DFT results

Rb4NaInLi2Te4 [I-42m] | TASK | electron effective mass 0.81 electron masses
VPd5As [P4/mmm] | DFT (LDA) | calculated band gap 0.00 eV
Ca2Rh3Pt [R-3m], at 7.5 GPa | DFT-PBEsol | volume 16.7 Å³ per atom
Fe6IrGa [R-3m] | PBEsol+DMFT | calculated band gap 0.00 eV